At the GGA-PBEsol level, Cs₂AgMnF₆ (Fm3̄m) shows an atomic volume of 16.6 Å³ per atom.
At the PET-OMat-S (machine-learned potential) level, SnSi₅Ge₆ (P3m1) shows an atomic volume of 23.1 Å³ per atom.
At the SevenNet-l3i5 (machine-learned potential) level, RbLiTa2O6 (R3m) shows a frequency of the lowest Γ-point optical mode (negative values denote imaginary frequencies) of 62.40 cm^-1.
At the DFT-LDA level, NbW (Pm3̄m) shows an atomic volume of 16.3 Å³ per atom.
According to HSE06@PBE, a sheet of GaSe has a computed VBM–CBM gap of 2.52 eV.
According to GFN1-xTB (tight binding), anatase TiO2 (I41/amd) (-1.6% biaxial strain in the (100) plane) has an energy relative to the unstrained structure of 2.160 meV/atom and an average of the two in-plane principal stresses (tension taken as positive) of -2.311 GPa.
At the GGA-PBEsol level, TiHf₂TaSi₄ (Pmmm) shows a unit-cell edge length a of 3.708 angstrom, a lattice parameter b of 4.548 angstrom, a c of 7.544 angstrom, a ρ of 9.114 g/cm3 and an average nearest-neighbor distance of 2.617 angstrom.
At the PET-OMat-S (machine-learned potential) level, Ni₄AgPdSn₂ (R3m) shows an atomic volume of 14.7 Å³ per atom.
At the DFT-LDA level, nickeline (NiAs) (P63/mmc) (at 7.5 GPa) shows an average DOS within approximately ±0.2 eV of the Fermi level of 0.513 states/eV per atom and a ⟨vF⟩ of 6.024 10⁵ m/s.
At the GGA-PBE level, a sheet of ZrSnS2Se2 shows a formation energy from the elements of -0.87 eV/atom.
According to GGA-PBEsol, In₂PSb (P3m1) has a formation energy from the elements of -0.08 eV/atom.
At the optB86b-vdW level, Ta₅NbN₆ (Cm) (remark: doubtful) shows an average DOS within approximately ±0.4 eV of the Fermi level of 0.111 states/eV per atom.